{"formula": "HfTi4Se5Te5", "sg": "P3m1", "case": "neutral vacancy on the Se sublattice (site 1 of 5), 45-atom cell, μi = μi(pure element)", "xc": "r2SCAN-L", "remark": "doubtful: it includes the strain energy of another functional's geometry", "defect formation enthalpy ΔHf [eV]": 2.69}
{"formula": "CaTiF6(001) surface", "sg": "Fm-3m", "case": "16.5 Å thick layer", "xc": "hybrid DFT (HSE06)", "ionization potential (IP) [eV]": 11.01}
{"formula": "Fe6PtNi2", "sg": "C2/m", "xc": "DFT (r2SCAN)", "density of states N(E) averaged over approximately EF ± 0.2 eV [states/eV per atom]": 0.669, "spin polarisation near the Fermi level [%]": -61.08, "largest atomic spin magnetic moment [μB]": 2.889}
{"formula": "Zr5MoRh4(110) surface", "sg": "P4/mmm", "case": "7.0 Å thick layer", "xc": "r2SCAN+SOC", "surface energy [J m-2]": 1.80}